Calculated properties

HISS run on O vacancy plus Cl close to the interface between amorphous HfO2 and a WSe2 monolayer, 2.0 angstroms inside the HfO2 (amorphous) from interface 1 (remark: one site in one model; the defect moves or rebonds away from this site; includes a wider rearrangement of the stack; a lower structure may be missing; not checked against measurements) finished: passivation reaction energy (exothermic negative), exchanging atoms with Cl2 gas molecules, Fermi level at mid-gap of monolayer WSe2 = -2.89 eV, passivation reaction energy (negative if exothermic) from HCl, releasing 1/2 H2 (Fermi level at mid-gap of monolayer WSe2) = -1.87 eV
HSE06 hybrid DFT run on C dangling bond with three Si neighbors and an added Cl atom near the polar 4H-SiC/SiO2 interface, in the 4H-SiC, 0.9 Å away from interface 2 with SiO2, C face (000-1) (remark: one site in one model; the site was built around H, so may be tight; a lower structure may be missing; not checked against measurements) finished: ΔE_r for passivation at E_F = (E_c + E_v)/2 of 4H-SiC (atoms exchanged with Cl2 molecules, negative = exothermic) = 0.56 eV, passivation energy E_pass (HCl in, 1/2 H2 out, negative = exothermic) at midgap Fermi level of 4H-SiC = 1.54 eV